DFT results

We ran r2SCAN+rVV10 on Ba-substituted Pbca HfO2 (antipolar orthorhombic), Ba/(all cations) = 3.12%, compensating O vacancy site fraction = 1.56% (-2% biaxial strain relative to the polar phase's (001) plane, lowest-energy orientation for this phase, one Hf31BaO63 SQS cell) and found that its effective coordination number of barium is 7.2, its average bond length of Ba is 2.617 Å, its effective coordination number of hafnium is 6.7, its average bond length of Hf is 2.129 Å, its effective coordination number of oxygen is 3.3 and its average bond length of O is 2.128 Å.

When polar orthorhombic ZrO2 (space group 29) with cation-site Ba at 3.12% and compensating O vacancies on 1.56% of the O sublattice (+3% biaxial strain relative to the polar phase's (111) plane, lowest-energy orientation for this phase, one Zr31BaO63 SQS cell) is calculated with r2SCAN+rVV10, the effective coordination number of barium is 7.0, the average bond length of Ba is 2.618 Å, the effective coordination number of zirconium is 6.3, the average bond length of Zr is 2.148 Å, the effective coordination number of oxygen is 3.2 and the average bond length of O is 2.150 Å.